Simulation summary

We ran r2SCAN+rVV10 on a vacuum-separated ZrO2 (110) slab containing 7 cation layers and constructed from the monoclinic structure (space group P21/c) (clean surface) (remark: not checked against measurements) and found that its mean cation–O bond length for 2-coordinate O on the lower-vacuum-level side is 1.99 Å, its average Bader charge Q_B of oxygen with 2 neighbouring cations at the face where the vacuum level is lower is -1.25 e, its mean cation–O bond length for 3-coordinate O on the lower-vacuum-level side is 2.12 Å and its average Bader charge Q_B of oxygen with 3 neighbouring cations at the face where the vacuum level is lower is -1.32 e.